Calculations on the β-Al0.5In0.25Ga1.25O3/β-Al0.75In0.25GaO3 heterojunction on β-Al0.75Ga1.25O3(−201) with a dielectric-dependent hybrid+SOC yield a barrier height for electrons going from β-Al0.5In0.25Ga1.25O3 to β-Al0.75In0.25GaO3 of 0.254 eV, a theoretical energy gap of β-Al0.5In0.25Ga1.25O3 of 5.25 eV and a theoretical energy gap of β-Al0.75In0.25GaO3 of 5.62 eV.

With HSE06+SOC, we obtain for the GeSn (Sn content 12.5%)/SiGe (Ge content 75%) heterojunction on Ge(001) a barrier height for electrons going from Ge0.875Sn0.125 to Si0.25Ge0.75 of -0.000226 eV, a barrier height for holes going from Ge0.875Sn0.125 to Si0.25Ge0.75 of 0.405 eV and a theoretical energy gap of Si0.25Ge0.75 of 0.788 eV.

With HSE06+SOC, we obtain for the SiGe (Ge content 3.125%)/SiGe (Ge content 68.75%) heterojunction on Si0.75Ge0.25(001) a barrier height for electrons going from Si0.96875Ge0.03125 to Si0.3125Ge0.6875 of 0.380 eV, a barrier height for holes going from Si0.96875Ge0.03125 to Si0.3125Ge0.6875 of -0.580 eV, a theoretical energy gap of Si0.96875Ge0.03125 of 0.970 eV and a theoretical energy gap of Si0.3125Ge0.6875 of 0.771 eV.

Calculations on the NaNbO3/NaSbO3 heterojunction on CaTiO3(001) with a dielectric-dependent hybrid+SOC (remark: this method failed a lab check: barrier for electrons) yield a barrier height for electrons going from NaNbO3 to NaSbO3 of -0.428 eV.

Calculations on In0.5Ga0.5As/Al0.4375Ga0.5625As on AlAs(001) with HSE06+SOC yield a barrier height for electrons going from In0.5Ga0.5As to Al0.4375Ga0.5625As of 0.708 eV, a barrier height for holes going from In0.5Ga0.5As to Al0.4375Ga0.5625As of 0.417 eV, a theoretical energy gap of In0.5Ga0.5As of 0.767 eV and a theoretical energy gap of Al0.4375Ga0.5625As of 1.89 eV.

Calculations on the GaSb/In0.6875Al0.3125As0.9375Sb0.0625 heterojunction on In0.875Al0.125As(001) with HSE06+SOC yield a barrier height for electrons going from GaSb to In0.6875Al0.3125As0.9375Sb0.0625 of -0.581 eV, a barrier height for holes going from GaSb to In0.6875Al0.3125As0.9375Sb0.0625 of 0.686 eV, a theoretical energy gap of GaSb of 0.655 eV and a theoretical energy gap of In0.6875Al0.3125As0.9375Sb0.0625 of 0.760 eV.

Calculations on the InAs/Al0.4375Ga0.5625As0.25Sb0.75 heterojunction on InP(001) with HSE06+SOC yield a barrier height for electrons going from InAs to Al0.4375Ga0.5625As0.25Sb0.75 of 1.18 eV, a barrier height for holes going from InAs to Al0.4375Ga0.5625As0.25Sb0.75 of -0.341 eV, a theoretical energy gap of InAs of 0.319 eV and a theoretical energy gap of Al0.4375Ga0.5625As0.25Sb0.75 of 1.15 eV.

Calculations on the InGaAs (In content 25%)/AlP heterojunction on GaAs0.5625P0.4375(110) with HSE06+SOC yield a barrier height for electrons going from In0.25Ga0.75As to AlP of -0.135 eV, a barrier height for holes going from In0.25Ga0.75As to AlP of 1.28 eV, a theoretical energy gap of In0.25Ga0.75As of 1.00 eV and a theoretical energy gap of AlP of 2.15 eV.

With a dielectric-dependent hybrid+SOC, we obtain for the K0.5Na0.5Ta0.5Sb0.5O3/PbTiO3 heterojunction on KNb0.5Sb0.5O3(001) (remark: this method failed a lab check: barrier for electrons) a barrier height for electrons going from K0.5Na0.5Ta0.5Sb0.5O3 to PbTiO3 of -1.23 eV.

Calculations on In0.1875Ga0.8125As0.5625P0.4375/In0.3125Ga0.6875As0.4375P0.5625 on GaAs(001) with HSE06+SOC yield a barrier height for electrons going from In0.1875Ga0.8125As0.5625P0.4375 to In0.3125Ga0.6875As0.4375P0.5625 of -0.0298 eV, a barrier height for holes going from In0.1875Ga0.8125As0.5625P0.4375 to In0.3125Ga0.6875As0.4375P0.5625 of 0.0490 eV, a theoretical energy gap of In0.1875Ga0.8125As0.5625P0.4375 of 1.52 eV and a theoretical energy gap of In0.3125Ga0.6875As0.4375P0.5625 of 1.54 eV.

Calculations on the In0.3125Ga0.6875As0.5625Sb0.4375/AlAsSb (Sb content 6.25%) heterojunction on In0.25Al0.75As(001) with HSE06+SOC yield a barrier height for electrons going from In0.3125Ga0.6875As0.5625Sb0.4375 to AlAs0.9375Sb0.0625 of 0.230 eV, a barrier height for holes going from In0.3125Ga0.6875As0.5625Sb0.4375 to AlAs0.9375Sb0.0625 of 1.05 eV, a theoretical energy gap of In0.3125Ga0.6875As0.5625Sb0.4375 of 0.466 eV and a theoretical energy gap of AlAs0.9375Sb0.0625 of 1.75 eV.

With HSE06+SOC, we obtain for the InGaAs (In content 50%)/Al0.5Ga0.5As0.9375Sb0.0625 heterojunction on AlAs(001) a barrier height for electrons going from In0.5Ga0.5As to Al0.5Ga0.5As0.9375Sb0.0625 of 0.714 eV, a barrier height for holes going from In0.5Ga0.5As to Al0.5Ga0.5As0.9375Sb0.0625 of 0.317 eV, a theoretical energy gap of In0.5Ga0.5As of 0.767 eV and a theoretical energy gap of Al0.5Ga0.5As0.9375Sb0.0625 of 1.80 eV.